Calculated properties

crystal & space group & system & observed & functional & remark & result \\
\hline
2H-molybdenum diselenide & - & neutral Li interstitial defect (Li(i)), 24-atom cell, Mo-rich & - & DFT (LDA) & doubtful: it includes the strain energy of another functional's geometry & formation energy E_f -0.38 eV \\
ordered Mg0.5Zn0.5Si0.5Ge0.5O3 & R3 & - & - & MACE-MPA-0 (machine-learned potential) & - & elastic stiffness coefficient c44 45.80 GPa; maximum phonon frequency at Γ (simulation cell) 709.1 cm-1; Poisson's ratio (Voigt–Reuss–Hill average) 0.298; aggregate compressional wave velocity V_P 7.331 km s⁻¹; polycrystalline transverse sound velocity 3.933 km s⁻¹; Debye temperature derived from elastic moduli 613.0 K \\
TlBiSeTe & R3m & - & - & optB88-vdW & doubtful: the gap is so narrow that the bands may be inverted & directionally averaged hole effective mass (harmonic mean) 0.114 m_0 \\
LiHg3(0001) surface & P63/mmc & 9.4 Å film & - & SevenNet-l3i5 (machine-learned potential) & - & surface energy 0.17 J/m² \\
TiIrO4(010) surface & Cmmm & 9.7 Å film & - & RPBE & - & vacuum work function 5.73 eV \\
ordered PtGe0.25Si0.75 & Pm & - & - & DFT-PBE & - & lattice parameter a 5.710 angstrom; length of lattice vector b 3.659 angstrom; c-axis lattice parameter 6.032 angstrom; calculated density 12.35 g/cm³; average nearest-neighbor distance 2.446 angstrom; angle β between the conventional lattice vectors a and c 90.20 deg \\
wurtzite aluminum arsenide & P63mc & - & AlAs (cubic, F-43m): band gap = 2.16 eV (indirect) & DFT-r2SCAN & - & theoretical bandgap energy 2.12 eV \\
Fe2PCl & P4mm & - & - & rev-vdW-DF2 & - & lattice parameter a 3.438 angstrom; c-axis lattice parameter 5.664 angstrom; calculated density 4.417 g/cm³; average nearest-neighbor distance 2.313 angstrom; average layer-to-layer distance 5.664 angstrom \\
CoNiAl5(010) surface & Cm & 7.0 Å film & - & DFT-PBE & - & vacuum work function 4.17 eV \\
SiO2 & P1 & Ga substituting for Si (site 4 of 4), 1 in 8 & - & DFT-PBE & - & substitution energy E_sub 5.55 eV \\
K4Na4AsPCl2 & Pm & neutral Cl vacancy (V(Cl)) (site 2 of 2), 24-atom cell, from the pure elements & - & PET-OMat-S (machine-learned potential) & - & formation energy E_f 4.16 eV \\
zinc-blende GaSb & F-43m & (110) surface, 8.6 Å film & ionisation energy = 4.76 eV (single crystal, (110) face, photoelectric threshold) & PBE+D3(BJ) & - & VBM depth below vacuum 4.52 eV \\
BaAu2 & P6/mmm & - & - & PBE+D3(BJ) & - & Fermi velocity averaged over the Fermi surface 6.890 10⁵ m/s \\
Y2BiSb & P4/mmm & - & - & DFT-r2SCAN & - & Voigt–Reuss–Hill shear modulus 38.41 GPa; E_VRH 95.24 GPa; mixing energy relative to YBi and YSb in the Fm-3m structure 3.935 meV per atom; Poisson's ratio (Voigt–Reuss–Hill average) 0.240; aggregate compressional wave velocity V_P 4.041 km s⁻¹; polycrystalline transverse sound velocity 2.364 km s⁻¹ \\
Ta3CN2(010) surface & Amm2 & 13.7 Å film & - & DFT-PBE & doubtful: it includes the strain energy of another functional's geometry & surface energy 3.28 J/m² \\
Al6P3SbAs2 & Pm & - & - & PET-MAD-S 1.6 (machine-learned potential) & - & aggregate compressional wave velocity V_P 6.179 km s⁻¹; polycrystalline transverse sound velocity 3.549 km s⁻¹; Debye temperature derived from elastic moduli 414.7 K \\
ordered In0.5Ga0.5P0.75As0.25 & R3m & - & - & DFT-HSE06 & - & theoretical largest energy gap near the Fermi level 1.065 eV; theoretical electronic gap between occupied and empty levels 1.065 eV \\
K4ZnP2 & R-3m & neutral Zn antisite on the P site (Zn(P)), 28-atom cell, from the pure elements & - & DFT-r2SCAN & - & formation energy E_f 3.20 eV \\
AgBa3N & P63/mmc & - & - & DFT-HSE06 & - & theoretical bandgap energy 0.00 eV \\
ordered Si2.5Ge0.5N4 & Cc & O dopant on a N site (O(N)) (site 8 of 8), 1 in 16 & - & DFT-r2SCAN & - & lattice parameter a 7.825 angstrom; length of lattice vector b 13.62 angstrom; c-axis lattice parameter 5.698 angstrom; ⟨d_NN⟩ (dopant site, 3-fold coordination) 1.816 angstrom; ΔV/V (per-atom volumes) 1.062 % \\
In6PAs3Sb2 & P3m1 & Cd substituting for In (site 1 of 6), 1 in 18 & - & AM05 & doubtful: it includes the strain energy of another functional's geometry & substitution energy E_sub 0.50 eV \\
Mg8S6SeTe & Cm & - & - & DFT-PBEsol & - & CBM effective mass 0.24 m_0 \\
HfSn3O8 & Immm & - & - & DFT-PBE & - & formation enthalpy -2.02 eV atom⁻¹ \\
CdInGaSe4 & P222 & - & - & WC & - & V/N 26.8 Å3/atom \\
ordered Hf0.5Ti0.5O2(010) surface & Pc & 5.3 Å film & - & LAK & - & VBM depth below vacuum 8.44 eV \\
Al2GaBNP3 & Amm2 & - & - & MACE-MPA-0 (machine-learned potential) & - & aggregate compressional wave velocity V_P 6.563 km s⁻¹; polycrystalline transverse sound velocity 3.599 km s⁻¹; Debye temperature derived from elastic moduli 476.3 K \\
L10 PdPt & P4/mmm & - & - & DFT-PBEsol & - & lattice parameter a 2.754 angstrom; c-axis lattice parameter 3.888 angstrom; calculated density 16.98 g/cm³; average nearest-neighbor distance 2.752 angstrom; minimum nearest-neighbour distance 2.752 angstrom \\
WMoN & I41md & - & - & DFT (LDA) & doubtful: it includes the strain energy of another functional's geometry & formation enthalpy -0.49 eV atom⁻¹ \\
NaTiAsCl(11-20) surface & R3m & 7.0 Å film & - & PET-MAD-S 1.6 (machine-learned potential) & - & surface energy 0.27 J/m² \\
TiNb2CN2 & Imm2 & - & - & DFT-PBE & - & near-Fermi-level density of states (DOS, window half-width ≈ 0.2 eV) 0.343 states/eV per atom \\
Si3As3N(0001) surface & P63/m & 9.6 Å film & - & revTPSS & - & EA 4.04 eV \\
niobium nitride(110) surface & I41md & 7.1 Å film & - & DFT-PBEsol & - & surface energy 3.09 J/m² \\